monoclinic TcSO6F in P2_1/c; r²SCAN+rVV10 with independent particles and HSE06's gap; electronic permittivity by independent particles 3.73; Abbe number 20.0; spread of the onset of absorption between polarisations 0.07 eV; absorption coefficient at 589 nm 0.00 per μm
paraelectric SbSI in Pnma; an independent-particle absorption spectrum (r²SCAN+D4, shifted to HSE06's gap); electronic permittivity by independent particles 9.18; long-wave birefringence by independent particles 0.638; long-wave refractive index by independent particles 3.03; calculated height of the onset of absorption above the band gap 0.16 eV [experiment: SbSI (phase not stated): electronic permittivity 10 (along c, 295 K), refractive index 3.8 (greatest principal value)]
orthorhombic Bi(NH2)Se in Immm; r²SCAN with independent particles and optB86b-vdW's gap; electronic permittivity by independent particles 19.20
Li3SrAlTe4 in P-43m; r²SCAN with independent particles and HSE06's gap; electronic permittivity by independent particles 4.78; Abbe number 11.5; spread of the onset of absorption between polarisations 0.00 eV; limiting solar efficiency of a film 500 nm thick 2.7 %; absorption coefficient at 589 nm 0.00 per μm
alpha-Li3Sb; r²SCAN with independent particles and r²SCAN's gap; electronic permittivity by independent particles 7.61; spread of the onset of absorption between polarisations 0.21 eV
monoclinic ScOF in P21/c, gap: HSE06, wavelength: 589, thickness: 500; r²SCAN with independent particles and HSE06's gap; electronic permittivity by independent particles 3.29
ilmenite-type ZnGeO3, gap: HSE06, wavelength: 589, thickness: 500; r²SCAN with independent particles and HSE06's gap; electronic permittivity by independent particles 3.67
rhombohedral K3Ag3As2 in R-3m; r²SCAN+rVV10 with independent particles and r²SCAN+rVV10's gap; electronic permittivity by independent particles 8.65; spread of the onset of absorption between polarisations 0.87 eV